Formula	System	Theory	Remark	ΔE_B(Zn 1s, initial state) with respect to the pristine-film Zn average [eV]	Zn 1s binding energy shift in the initial-state approximation, relative to the same atom without the defect [eV]
InGaZnO4 in the amorphous phase	Zn atom (bonded to 5 O; 2.77 Å from the defect) at interstitial H (charge +1; as a hydroxyl; nearest metals Ga at 2.4 Å, Zn at 2.5 Å, Zn at 2.7 Å, Zn at 2.8 Å and Ga at 3.0 Å)	r²SCAN	not checked against measurements; a learned potential made the glass; without the cell's charged background, about 0.2 eV higher per unit of positive charge; with the core hole its sign may differ	0.22	0.15